DFT results

| crystal | space group | functional | vertex-corrected QSGW band gap [eV] | vertex-corrected QSGW direct band gap [eV] |
|---|---|---|---|---|
| tetragonal KAuH3 | I4/mmm, #139 | QSGW with the vertex | 2.86 | 2.91 |
| rhombohedral NaInSeS | R3m, #160 | QSGW with the vertex | 2.76 | 2.84 |